| Formula | Space group | Functional | Result | observed |
|---|---|---|---|---|
| Fe11O16 | P2/m | r²SCAN+U | density 4.92 g/cm³; energy above competing phases 27 meV/atom | - |
| Sc2Zr3Si4 | P21/c | r2SCAN | formation energy -0.88 eV per atom | - |
| NaLi3Mn4F20 | I41/a | r²SCAN+rVV10 | magnetic moment 0.00 μB per atom | - |
| Hg2ZnTe2Cl2 | I212121 | r²SCAN+rVV10 | formation energy -0.67 eV per atom | - |
| Ti4NH3 | R-3m | r2SCAN | volume 9.2 Å³ per atom | - |
| FeTa2O6 | R3 | PBE | largest atomic moment 3.27 μB; magnetisation 0.00 T; lead of parallel spins over the best other order -1 meV per magnetic atom | FeTa2O6 (P42/mnm): ordered moment 4.08 μB (for Fe) |
| Ta2VCAs | Cmcm | PBE | formation energy -0.54 eV per atom | - |
| Co2Ge3S8 | I-4 | a study of an altermagnet's splitting in HSE06 (with r²SCAN's k-mesh correction) | mean altermagnetic splitting in HSE06 0.096 eV | - |